Formula & Case & Functional & Remark & Log10 of the backward rate constant in s⁻¹ (300 °C, per site at unit coverages) \\
\hline
the reaction Mo(cyclo[C(CHCH3)CHCHCHCHCH])(PhEt)* → Mo(PhEt)* + cyclo[C(CHCH3)CHCHCHCHCH]* on Mo(321) & PhEt: ethylbenzene & harmonic transition-state theory on r2SCAN+rVV10//rev-vdW-DF2 & the same calculation in rev-vdW-DF2 missed its lab check on barriers; only an estimate, as no saddle converged & -10.0 \\